First-principles data

OFR2 run on MgYCu [P-62m, hexagonal], lutetium replacing yttrium (Lu_Y), doped with 5.56% lutetium finished: DOS near EF (about ±0.4 eV) = 0.838 states/eV per atom
DFT-HSE06 run on TaRuPd2 [P4/mmm, tetragonal], iron replacing ruthenium (Fe_Ru), substitution level 1/8 finished: DOS near EF (about ±0.4 eV) = 0.349 states/eV per atom, DOS spin polarization near EF = -21.85 %, net spin magnetization integrated over the cell = 4.737 Bohr magnetons, highest spin magnetic moment among all atomic sites = 3.360 Bohr magnetons
HISS run on ZrNi5As [P4/mmm, tetragonal], tin replacing arsenic (Sn_As), substitution level 1/4 finished: DOS near EF (about ±0.4 eV) = 0.255 states/eV per atom
DFT-HSE06 run on D022 vanadium trialuminide, manganese replacing aluminum (Mn_Al) (site 2 of 2), substitution level 1/27 finished: DOS near EF (about ±0.4 eV) = 0.161 states/eV per atom, DOS spin polarization near EF = -52.69 %, net spin magnetization integrated over the cell = 6.405 Bohr magnetons, highest spin magnetic moment among all atomic sites = 3.995 Bohr magnetons
r2SCAN+rVV10 run on cubic perovskite CsFeF3, neutral cesium-site vacancy (V_Cs), calculated in a cell of 35 atoms (remark: doubtful: the cells may differ in a second way, such as a distortion that only some of them made, so their differences needn't come from the stated change) finished: DOS near EF (about ±0.4 eV) = 0.280 states/eV per atom
DFT-HSE06 run on Mg5In [Cmmm, orthorhombic], neutral magnesium-site vacancy (V_Mg) (site 3 of 3), calculated in a cell of 36 atoms finished: DOS near EF (about ±0.4 eV) = 0.393 states/eV per atom
DFT-PBEsol run on Pd4Cu3In2 [C2/m], neutral Cu-on-In antisite, 36-atom cell finished: DOS near EF (about ±0.4 eV) = 0.395 states/eV per atom
DFT-r2SCAN run on LaYAgZn [F-43m, cubic] finished: DOS near EF (about ±0.4 eV) = 0.895 states/eV per atom
HSE03 run on Ca2RhNiGe2 [P-4m2, tetragonal] finished: DOS near EF (about ±0.4 eV) = 0.664 states/eV per atom
TASK run on TaPt [Pmma, orthorhombic] finished: DOS near EF (about ±0.4 eV) = 0.697 states/eV per atom
DFT-PBEsol run on ScRhCu4 [F-43m] finished: DOS near EF (about ±0.4 eV) = 0.622 states/eV per atom
optB88-vdW run on MgYCu4 [F-43m, cubic], neutral yttrium-site vacancy (V_Y), calculated in a cell of 24 atoms finished: DOS near EF (about ±0.4 eV) = 0.500 states/eV per atom
vdW-DF3-opt1 run on ZnAg4 [Immm, orthorhombic] finished: DOS near EF (about ±0.4 eV) = 0.277 states/eV per atom
r2SCAN+SOC run on La2Rh4AgAs3 [P-4m2, tetragonal], neutral rhodium-site vacancy (V_Rh) (site 1 of 3), calculated in a cell of 30 atoms finished: DOS near EF (about ±0.4 eV) = 0.510 states/eV per atom
DFT-PBEsol run on PtPd3P [C2/m, monoclinic] finished: DOS near EF (about ±0.4 eV) = 0.481 states/eV per atom
DFT-r2SCAN run on Pt6Cu5Al [C2/m, monoclinic], zinc replacing copper (Zn_Cu) (site 3 of 3), substitution level 1/15 finished: DOS near EF (about ±0.4 eV) = 0.510 states/eV per atom